Simulation summary

AgBaMg (P4/nmm) was studied in WC, where its lowest optical-branch frequency at the BZ center (negative for an imaginary mode) equals 59.07 cm^-1.
cesium lead trichloride (Pm-3m) (keeping the CsYbCl3 lattice) was studied in PBEsol+SOC, where its lowest optical-branch frequency at the BZ center (negative for an imaginary mode) equals -26.30 cm^-1.
Within rVV10, GeS2Sb2Te2 (R3m) is found to have a lowest optical-branch frequency at the BZ center (negative for an imaginary mode) of 27.03 cm^-1.
Within DFT-PBEsol, LiAgAl2Te4 (I-4) is found to have a lowest optical-branch frequency at the BZ center (negative for an imaginary mode) of 37.48 cm^-1, an average high-frequency dielectric constant of 7.566, a n∞ (orientational average) of 2.751 and a birefringence Δn (ne − no) of 0.007.
Within DFT-PBEsol, Pt2RhSc (P4/mmm) (+1% strain applied along the [100] axis) is found to have a lowest optical-branch frequency at the BZ center (negative for an imaginary mode) of 121.8 cm^-1.
Within DFT-PBEsol, BaRh2GeAs (I4mm) (-1.5% biaxial strain in the (001) plane) is found to have a lowest optical-branch frequency at the BZ center (negative for an imaginary mode) of 85.07 cm^-1.
ordered Mg0.75Zn0.25O (R-3m) (+1.6% strain applied along the [1-100] axis) was studied in DFT-PBEsol, where its lowest optical-branch frequency at the BZ center (negative for an imaginary mode) equals 116.8 cm^-1, its mean phonon thermal conductivity κph at a temperature of 300 K equals 10.17 W/m·K, its κ_lat ⊥ c at 300 K equals 12.65 W/m·K, its c-axis κ_lat at 300 K equals 5.205 W/m·K and its direction-averaged lattice contribution to the thermal conductivity at 300 K with every element isotopically pure equals 10.55 W/m·K.
AsCd2O6Y (R3) was studied in DFT-r2SCAN, where its lowest optical-branch frequency at the BZ center (negative for an imaginary mode) equals 80.57 cm^-1.